First-principles data

Pb₂HgO₂Br₂ (C2/m) was studied in rev-vdW-DF2, where its net magnetic moment equals 0.00 μB/atom. LaAu₂Cd₃ (P6/mmm) was studied in DFT (r2SCAN), where its net magnetic moment equals 0.00 μB/atom. Within DFT (r2SCAN), RaNbO3 (R-3m) is found to have a net magnetic moment of 0.00 μB/atom. Within DFT (r2SCAN), Pb₃Bi (Cmcm) is found to have a net magnetic moment of 0.00 μB/atom. Within DFT (r2SCAN), srilankite ZrTi₂O₆ is found to have a net magnetic moment of 0.00 μB/atom. Pb₂I₃Br (P2₁/m) was studied in r2SCAN+rVV10, where its net magnetic moment equals 0.00 μB/atom. Ho₂RuGa (P4/mmm) was studied in DFT (r2SCAN) (remark: 4f moments left out), where its net magnetic moment equals 0.00 μB/atom. Within DFT (r2SCAN), CaPt2Ga2 (I4/mmm) is found to have a net magnetic moment of 0.00 μB/atom. SrMgSi (Pnma) was studied in DFT (r2SCAN), where its net magnetic moment equals 0.00 μB/atom. Within DFT (r2SCAN), triiron silicide (Pm3̄m) is found to have a net magnetic moment of 1.89 μB/atom. As measured, Fe3Si (D0_3, Fm-3m) has a saturation moment per atom of 1.15 μB (polycrystal, 300 K, MPMS magnetometry). Within r2SCAN+rVV10, actinium oxychloride (P4/nmm) is found to have a net magnetic moment of 0.00 μB/atom. FeOsSi₂ (Fm3̄m) was studied in DFT (r2SCAN), where its net magnetic moment equals 0.00 μB/atom. Within DFT (r2SCAN), NaI₃Br₃ (P1) is found to have a net magnetic moment of 0.00 μB/atom. antiperovskite Sr₃BiN was studied in r2SCAN+rVV10, where its net magnetic moment equals 0.00 μB/atom. TcBe₃ (P6₃/mmc) was studied in DFT (r2SCAN), where its net magnetic moment equals 0.10 μB/atom. Within DFT (r2SCAN), Nb5B8F2 (R-3m) is found to have a net magnetic moment of 0.00 μB/atom.